{"compound": "Ti5Co3", "space_group": "P63/mcm", "method": "DFT-PBEsol", "DOS near EF (about ±0.4 eV) [states/eV per atom]": 1.132}